Crystal	Symmetry	System	Theory	Remark	Result
TlAgS	P-6m2	-	GGA-PBEsol	-	frequency of the lowest Γ-point optical mode (negative values denote imaginary frequencies) 55.43 cm^-1
Mg4OSb2	I4/mmm, #139	-	MACE-MPA-0 (machine-learned potential)	-	frequency of the lowest Γ-point optical mode (negative values denote imaginary frequencies) 78.42 cm^-1
FeGeNi2	Fm-3m, #225	-	GGA-PBEsol	-	frequency of the lowest Γ-point optical mode (negative values denote imaginary frequencies) 149.7 cm^-1
NbTi2Zn	I4/mmm, #139	-	GGA-PBEsol	-	frequency of the lowest Γ-point optical mode (negative values denote imaginary frequencies) 161.3 cm^-1
CoRh4	I4/m, #87	-	MACE-MPA-0 (machine-learned potential)	-	frequency of the lowest Γ-point optical mode (negative values denote imaginary frequencies) 139.5 cm^-1
InGaAl2N4	R-3m	at 5 GPa	r²SCAN	-	frequency of the lowest Γ-point optical mode (negative values denote imaginary frequencies) 120.6 cm^-1; isotropic average of the lattice thermal conductivity tensor at 300 K 13.67 W m-1 K-1; lattice thermal conductivity perpendicular to the c axis at 300 K 15.22 W m-1 K-1; c-axis lattice thermal conductivity at 300 K 10.56 W m-1 K-1; average lattice thermal conductivity of the isotopically pure crystal at 300 K 13.72 W m-1 K-1
AgBa2Cd2CuS5	Cm, #8	+0.75% biaxial strain in the (001) plane	HSE	-	frequency of the lowest Γ-point optical mode (negative values denote imaginary frequencies) 38.20 cm^-1
thorium nitride bromide	P4/nmm, #129	-1% biaxial strain in the (001) plane	PET-OMat-S (machine-learned potential)	doubtful: it relaxed to a cell whose proportions differ from the given one's by over 8%	frequency of the lowest Γ-point optical mode (negative values denote imaginary frequencies) 63.22 cm^-1